HSE06 hybrid DFT run on tavorite-type basic ferric sulfate in C2/c finished: calculated band gap = 3.88 eV
DFT (PBE) run on MnSO4 in Pc finished: net moment = 0.00 μB/atom
r2SCAN meta-GGA run on BaCr2F7 in C2 finished: net moment = 0.70 μB/atom
r2SCAN meta-GGA run on ThMn2B2 in I4/mmm finished: energy of formation = -0.30 eV/atom
r2SCAN+rVV10 run on Fr3AuPb4 in P-4m2 finished: density = 7.63 g/cm³
r2SCAN meta-GGA run on SrI2 (strontium iodide) in Fm-3m finished: net moment = 0.00 μB/atom
r2SCAN+rVV10 run on Ra4CuO5 in Cmcm finished: net moment = 0.00 μB/atom
r2SCAN meta-GGA run on Fe5Co3 in Im-3m finished: volume = 11.4 Å³/atom